## zinc-blende ZnS [F-43m, #216], point defect Au_Zn, charge -1, atom: Zn with 4 S at 2.28 to 2.35 Å, 3.8 Å from the defect
DFT (r2SCAN) results
Bader charge of Zn (ground state): 0.94 e
change in the Bader charge of Zn (from the perfect crystal): 0.00 e

## interstitially incorporated Zn in amorphous SrTiO₃, q = 0, ensemble mean over amorphous models, lowest-energy site in each
DFT (r2SCAN) results
remark: a learned potential made the glass
Bader charge of Zn: 0.14 e
net spin moment: 0.0 μB

## gold [Fm-3m, #225], Zn solute atom at an Au lattice site, coherent TB on (111),
r2SCAN (VASP) results
Bader charge of Zn (on the site nearest the fault plane): 0.7 e
shortest Zn-Au distance (on the site nearest the fault plane): 2.875 Å
displacement of Zn off its site (on the site nearest the fault plane): 0.00 Å
Bader charge of Zn (far from the fault): 0.7 e
shortest Zn-Au distance (far from the fault): 2.870 Å
displacement of Zn off its site (far from the fault): 0.00 Å